DFT results

Formula	Space group	Theory	Bulk modulus B_0 [GPa]
Fe2 Pt3	Fdd2, orthorhombic	PET-OMat-S (machine-learned potential)	201